Simulation summary

1. Ba<sub>2</sub>HfO<sub>6</sub>Zr [P4/mmm], F<sub>O</sub> (next to 1 Hf and 1 Zr), 16.7% F doping: r²SCAN a 4.197 Å, c 8.526 Å, mean dopant–neighbour distance over the 2 closest atoms 2.219 Å, relative change in volume per atom 2.017 %
2. Ge<sub>2</sub>MoSi<sub>2</sub>W [Cm]: GGA-PBE a 8.722 Å, unit cell dimension b 3.281 Å, c 6.562 Å
3. LuTe (lutetium monotelluride) [P6<sub>3</sub>/mmc]: GGA-PBEsol a 4.000 Å, c 7.638 Å, D<sub>calc</sub> 9.497 g/cc, mean nearest-neighbour distance 2.996 Å, closest atom–atom distance 2.996 Å
4. Sc4GaN5 [R-3m], In substituting for Ga, 1 in 4: GGA-PBEsol a 3.158 Å, c 38.21 Å, mean dopant–neighbour distance over the 6 closest atoms 2.251 Å, relative change in volume per atom 1.569 %